{"formula": "TmTaRu₂", "sg": "Fm3̄m, #225", "xc": "r²SCAN", "volume [Å^3/atom]": 17}
{"formula": "BaAl₂O(BO₃)₂", "sg": "C2, #5", "xc": "r²SCAN", "volume [Å^3/atom]": 15}
{"formula": "Cs₂SrF₄", "sg": "I4/mmm, #139", "xc": "r²SCAN", "volume [Å^3/atom]": 24}
{"formula": "TlMnScSe₃", "sg": "R3m, #160", "xc": "r²SCAN", "volume [Å^3/atom]": 26}